DFT results

TiAg2 [P6/mmm] was studied in PBEsol, where its elastic stiffness coefficient c<sub>13</sub> equals 55.42 GPa, its elastic stiffness coefficient c<sub>33</sub> equals 281.0 GPa, its elastic stiffness coefficient c<sub>44</sub> equals 21.99 GPa, its Poisson's ratio from the Hill-averaged bulk and shear moduli equals 0.351, its polycrystalline longitudinal sound velocity equals 4.596 km/s and its isotropic aggregate V<sub>S</sub> equals 2.200 km/s.
Within PBEsol, NaIrTe<sub>2</sub> [No. 164] is found to have an elastic stiffness coefficient c<sub>13</sub> of 31.96 GPa, an elastic stiffness coefficient c<sub>33</sub> of 47.50 GPa, an elastic stiffness coefficient c<sub>44</sub> of 21.49 GPa, a Poisson's ratio from the Hill-averaged bulk and shear moduli of 0.268, a polycrystalline longitudinal sound velocity of 3.325 km/s and an isotropic aggregate V<sub>S</sub> of 1.871 km/s.